Computed values

We ran r2SCAN+rVV10 on AgIn3As2S2 (space group P-4m2) and found that its bulk over shear modulus is 3.12, its longitudinal sound speed is 4.05 km/s, its transverse sound speed is 1.92 km/s, its mean sound speed is 2.16 km/s, its Debye temperature is 216 K and its minimum lattice thermal conductivity is 0.50 W/(m K).
When LaHfTaN3 (space group P21/m) is calculated with r2SCAN meta-GGA, the electrons per atom (filled shells, Ta 5d) is 3.2, the band centre from the Fermi level (filled shells, Ta 5d) is -3.49 eV, the electrons per atom (filled shells, N 2p) is 4.0 and the band centre from the Fermi level (filled shells, N 2p) is -4.43 eV.
We ran r2SCAN+rVV10 on C10H12N2O8S2 (space group P-1) and found that its energy of formation is -0.4 eV/atom.
We ran r2SCAN meta-GGA on C40 tantalum digermanide (space group P6422) and found that its quadrupole coupling size (Ge) is 44.1 MHz and its highest NQR line (Ge) is 7.09 MHz.